Simulation summary

H loss from C2H5* to give C2H4* and H* on the Al-terminated (100) facet of RuAl already carrying 9.3 Al adatoms per nm², slab cell with a surface area of 1.07 nm² / harmonic transition-state theory on RPBE//rev-vdW-DF2 / lg(k_fwd/s⁻¹) at 200 °C -4.0 / lg(k_fwd/s⁻¹) at 300 °C -1.2 / lg(k_fwd/s⁻¹) at 400 °C 0.8 / log10 of the reverse rate constant in s⁻¹ at 300 °C, per site at unit coverages 4.6
SiCl4 adsorption on GaN(10-10) bearing Ga–OH and N–H terminations, one per top atom, 1.01 intact molecules per nm² / r2SCAN+rVV10 (remark: not checked against measurements; at best metastable, as a reacted form is lower in r2SCAN+rVV10) / energy of adsorption, negative when adsorption is favorable -0.74 eV
an N dangling bond (backed by three Ga) near the interface of HfO2 on GaN(0001), 1.3 Å into the GaN from interface 2, the N face, (000-1), of GaN against HfO2 / TASK (remark: one site in one model; a metastable level in HSE06; the same calculation in HSE06 failed its lab check on Si and SiC) / trap energy E_T − E_V for the 0/-1 transition, with respect to the GaN valence band 0.97 eV
the gas-phase dissociative electron attachment e⁻ + CF3CH2I → CF3CH2 + I⁻, parent molecule: 1,1,1-trifluoro-2-iodoethane / r2SCAN-D4//ωB97X-D3(BJ) (remark: not checked against measurements) / thermodynamic energy threshold E_thr at 0 K -0.86 eV
aluminium [Fm-3m], F_{i}, preferred site, F with 4 Al nearest neighbors, HF as F source and H2 as by-product / r2SCAN+rVV10 on rescaled r2SCAN geometries (remark: not checked against measurements) / dissolution energy neglecting zero-point vibrations 0.60 eV / energy of dissolution (r2SCAN ZPVE included) 0.52 eV
moly disilicide [I4/mmm], randomly distributed Mo vacancies, concentration 17% on the molybdenum sublattice, 5.8 per 100 sites overall, frozen ions, orientationally averaged / r2SCAN + Kubo-Greenwood on PBEsol geometries (remark: not checked against measurements; over 15% unsure, as the sampled cells differ; the cells have too few levels near the Fermi level for a sure extrapolation; the true value may be far higher, owing to localization; it may even be an insulator; the host has few or slow carriers, so it may be off severalfold) / residual resistivity ρ_0 1370 micro-ohm cm / ρ_res/c (c = defect concentration) 240 μΩ cm per % of sites
Ir(111)-(2×2) with 0.25 ML of O in fcc sites, surface Ir atom (bonded to O and 9 Ir, and to O of the adsorbate; 1.1 Å below the adsorbate-free surface's top heavy atom; one of 2 alike) beside adsorbed atomic O, surface concentration Γ = 0.98 nm⁻² / r2SCAN on r2SCAN+rVV10 geometries / Bader effective charge of iridium in the ground state 0.44 e / Bader charge of Ir with the core hole (hole charge included) 0.27 e
Al2O3(0001) (α phase, clean surface), Cl atom (in BCl2; bonded to B, and to Al of the surface; one of 2 alike) of reacted BCl3 (split into BCl2 (on Al and O) and Cl (on Al)), surface concentration Γ = 0.73 nm⁻² / r2SCAN ΔSCF on r2SCAN+rVV10 geometries (remark: its lab check passed, but had no case like this; other products may be lower) / binding energy E_b of the chlorine 2p3/2 level with respect to the vacuum level of the surface without adsorbates (calibrated to one measured line) 204.91 eV
amorphous HfO2 on an amorphous In3GaZn2O8 substrate, Zn atom (bonded to 3 O at 1.90 to 1.98 Å and 1 F at 1.99 Å; bonded to the added F; 1.4 Å into the amorphous In3GaZn2O8 from the interface) at an O vacancy with added F (charge +1; 0.6 Å into the amorphous In3GaZn2O8 from the interface) in a stack / r2SCAN ΔSCF on HSE06 geometries (remark: atoms' shifts narrowly missed their lab check; one small model of the interface; includes a wider rearrangement of the stack) / ΔE_B(Zn 2p) referenced to the average line position inside the a-In3GaZn2O8 layer without the defect 0.46 eV
the reactant complex of the gas-phase oxidative addition CuCl + SiH2Cl2 → CuH(SiHCl2)Cl, singlet / PW6B95-D3(BJ)//ωB97X-D3(BJ) (remark: not checked against measurements) / enthalpy minus the summed enthalpies of the isolated reactants, all at 298 K -83.3 kJ mol⁻¹
amorphous InGaZnO4 with 6.9 OH groups/nm², Cl atom (bonded to Si, and to Zn of the surface; accepting an H bond from O) of intact adsorbed SiCl4, surface concentration Γ = 0.86 nm⁻² / HSE06 ΔSCF on r2SCAN+rVV10 geometries (remark: not checked against measurements; one small patch, and a learned potential made the glass; the surface is metastable, as it has a lower form; at best metastable, as a reacted form is lower) / Cl 2p3/2 binding energy shift relative to Cl bonded to Si in gas-phase SiCl4 -3.15 eV
cubic Laves phase NaAu2, after r2SCAN structural relaxation / HSE06 / ρ₀λ product (constant mean free path approximation) 15.7 ×10⁻¹⁶ Ω m²
the fourth transition state in the aqueous cleavage of the Si-O bond of SiF3-OB(OH)2 (a cluster model of borosilicate glass) by water (helped by H3PO4), 3 further explicit waters, etchant at 1 mol/L, associative path; at this point: Si-O breaks / ωB97M-V/SMD//B3LYP-D4 / Wiberg index of the scissile Si–O bond to the leaving group 0.24 / IAO partial charge of the central Si 2.06 e / net atomic charge of the leaving O from IAO population analysis -0.71 e
an extra Mo atom in amorphous Si2N2O, mean over cells' lowest sites / HSE06 on r2SCAN geometries (remark: not checked against measurements; a learned potential made the glass; the guest binds to a flaw of the glass in some cells) / (3+/2+) CTL above the VBM 0.21 eV / (2+/1+) CTL above the VBM 1.37 eV / (1+/0) CTL above the VBM 2.04 eV
Si2H6(ads) → 2 SiH3(ads) on Cu(111) / optB88-vdW//rev-vdW-DF2 (remark: not checked against measurements; an adsorbate has partly split) / Δ_rE for separately adsorbed species -0.22 eV
monoclinic hafnium(IV) oxide [P21/c], As_{Hf}, charge +1, atom: O with 3 Hf at 2.04 to 2.09 Å, 2.9 Å from the defect / r2SCAN / ground-state partial charge on oxygen from Bader analysis -1.28 e / Δq_Bader(O) relative to the pristine bulk 0.07 e
a-CaMgSi2O6, reaction Ca-O + H2O → Ca-OH + H-O of one molecule with one Ca-O bond, at one 2.36 Å bond picked as typical, with the attacked Ca bonded to 6 O, and the leaving O to 1 Si, 1 Mg and 1 Ca at angles of 104° and 129° to the bond / PBE0-D3(BJ) on r2SCAN+rVV10 geometries (remark: a learned potential made the glass; the attacked bond doesn't fully break) / computed Γ-point band gap of the cell at the transition state 6.24 eV / computed band gap E_g of the simulation cell (Γ point, product) 6.21 eV
amorphous Ga2O3, Ga atom (bonded to 4 O; 3.91 Å from the defect) at interstitial H (charge -1; as H on metal; nearest metals Ga at 1.5 Å, Ga at 1.9 Å, Ga at 2.9 Å, Ga at 3.2 Å and Ga at 3.3 Å) / HSE06 on r2SCAN geometries (remark: such values missed their lab check; a learned potential made the glass; usually not the lowest form at this charge; the sign means little, as η is near 1) / nuclear quadrupole coupling constant C_Q of ⁷¹Ga -18.0 MHz
H adatom on a freestanding InSe monolayer / rev-vdW-DF2 / favored charge state with the Fermi energy at the gap centre 1 e
the reaction CH2N* → CH2* + N* on Si-terminated NiSi2(111) / harmonic transition-state theory on optB88-vdW//rev-vdW-DF2 (remark: the same calculation in rev-vdW-DF2 missed its lab check on barriers) / lg(k_fwd/s⁻¹) at 200 °C -3.8 / lg(k_fwd/s⁻¹) at 300 °C -0.9 / lg(k_fwd/s⁻¹) at 400 °C 1.1 / log10 of the reverse rate constant in s⁻¹ at 300 °C, per site at unit coverages 6.8
platinum monosilicide [Pnma], freestanding NW (wire axis ∥ [001], D = 0.62 nm), 12 atoms/cell, cell formula Pt6Si6 / PBEsol on rescaled r2SCAN geometries (remark: not checked against measurements; partly reconstructed from the ideal cut) / energy ΔE above the bulk crystalline phase (T = 0 K) 1.101 eV per atom / excess energy normalized by the nominal surface area at 0 K 1.83 J m-2
(101)-oriented α-cristobalite SiO2 with a single-silanol surface concentration of 4.9 × 10¹⁴ cm⁻², N atom (in C8H19N2OW; bonded to C and W; one of 2 alike) of the adsorbed product of the step O-W(NtBu)2(NMe2)* + H2O → O-W(NtBu)2(OH)* + HNMe2 (earlier: W(NtBu)2(NMe2)2 binds at O-H and loses NMe2 as HNMe2), surface concentration Γ = 0.61 nm⁻² / PBEsol ΔSCF on r2SCAN+rVV10 geometries (remark: not checked against measurements; the product may have lower forms) / core-level N 1s binding-energy shift (relative to N bonded to C and W in gaseous W(NtBu)2(NMe2)2) 0.54 eV
homogeneous gas reaction in which SiH2I2 and AlH3 swap ligands to yield SiH3I and AlH2I / PW6B95-D3(BJ)//ωB97X-D3(BJ) (remark: not checked against measurements) / Δ_rH(298 K) -73.8 kJ mol⁻¹
gaseous As(O)H⁺, doublet, rearranged, cation of: hydridooxoarsenic / ωB97X-D3(BJ) / As–O distance 1.678 Å / As–H distance 2.355 Å / H-As-O bond angle 20 degrees